Simulation summary

With revPBE, we obtain for Zn2Ga2O5 in P63/mmc (on the lattice of Zn2In2O5) a mean electron effective mass of 0.12 m_e. With r2SCAN+rVV10, we obtain for orthorhombic CaCo$_2$O$_4$ in Pmmn (remark: doubtful) a mean electron effective mass of 1.09 m_e. With r²SCAN, we obtain for orthorhombic ordered Sr$_{0.5}$Ca$_{1.5}$ZnN$_2$ in Amm2 a mean electron effective mass of 1.27 m_e. With PBE, we obtain for monoclinic zinc tungsten oxide (ZnWO$_4$) in P2/c (+2% axial strain in the [010] direction) (remark: doubtful: the differences between the cells may be largely numerical noise or rounding) a mean electron effective mass of 1.18 m_e. Calculations on monoclinic Hf$_2$SiN$_4$ in Cc with MS2 yield a mean electron effective mass of 1.28 m_e. Calculations on wurtzite magnesium monoxide (at 4.5 GPa) with SCAN yield a mean electron effective mass of 0.38 m_e. Calculations on orthorhombic ordered Ge$_{0.1}$Si$_{0.9}$ in Imm2 with GFN1-xTB (tight binding) yield a mean electron effective mass of 0.37 m_e. With r2SCAN+rVV10, we obtain for monoclinic Ba$_2$BiTaO$_6$ a mean electron effective mass of 0.49 m_e.